DFT results

tetragonal Nb$_{4}$N$_{3}$ (I4/mmm), Cr impurity, chemical-potential range limited by precipitation of the pure elements or by vacancies forming spontaneously, without other compounds as competing phases | RPBE on r2SCAN geometries (remark: not checked against measurements) | equilibrium activation energy for diffusion by the interstitial mechanism, relative to its most stable site (Nb-rich limit): 5.99 eV | equilibrium activation energy for diffusion by the interstitial mechanism, relative to its most stable site (N-rich limit): 7.36 eV
W2C (P-31m), dissolved Na, rich limits set by the pure elements or spontaneous vacancies, ignoring other compounds | optB86b-vdW on r2SCAN geometries (remark: not checked against measurements) | equilibrium activation energy for diffusion by the interstitial mechanism, relative to its most stable site (W-rich limit): 5.82 eV | equilibrium activation energy for diffusion by the interstitial mechanism, relative to its most stable site (C-rich limit): 5.90 eV
hexagonal NbSi$_{2}$ (niobium disilicide) (P6$_{2}$22), Os impurity, chemical-potential range limited by precipitation of the pure elements or by vacancies forming spontaneously, without other compounds as competing phases | PBEsol on r2SCAN geometries (remark: not checked against measurements) | equilibrium activation energy for diffusion by the interstitial mechanism, relative to its most stable site (Nb-rich limit): 3.80 eV | equilibrium activation energy for diffusion by the interstitial mechanism, relative to its most stable site (Si-rich limit): 5.78 eV
Ni2Si (Pnma), dissolved Sb, rich limits set by the pure elements or spontaneous vacancies, ignoring other compounds | r²SCAN (remark: not checked against measurements; this route is in doubt) | equilibrium activation energy for diffusion by the interstitial mechanism, relative to its most stable site (Ni-rich limit): 7.10 eV | equilibrium activation energy for diffusion by the interstitial mechanism, relative to its most stable site (Si-rich limit): 5.52 eV
Ti2N (P42/mnm), dissolved Pd, rich limits set by the pure elements or spontaneous vacancies, ignoring other compounds | RPBE on r2SCAN geometries (remark: not checked against measurements) | equilibrium activation energy for diffusion by the interstitial mechanism, relative to its most stable site (Ti-rich limit): 1.59 eV | equilibrium activation energy for diffusion by the interstitial mechanism, relative to its most stable site (N-rich limit): 3.36 eV